When monoclinic Ag2As2S3Te2Se (Cm) is calculated with PBE+rVV10L, the average DOS within approximately ±0.4 eV of the Fermi level is 0.315 states/eV per atom.
We ran PBE on LTO CuLa2O4 and found that its average DOS within approximately ±0.4 eV of the Fermi level is 0.146 states/eV per atom.
When a N-on-O substitution (site 3 of 3) in Ruddlesden–Popper V2Sr3O7 (doped with 7.14% nitrogen) is calculated with PBEsol (remark: doubtful: the average over energy may be far from the value at the Fermi level itself, and can even change the other way), the average DOS within approximately ±0.4 eV of the Fermi level is 0.269 states/eV per atom.
We ran PBEsol on trigonal Zn5MnO6 (P3m1) and found that its average DOS within approximately ±0.4 eV of the Fermi level is 0.059 states/eV per atom, its electron spin polarization in an energy window around EF is 66.01 % and its highest spin magnetic moment among all atomic sites is 4.287 μB.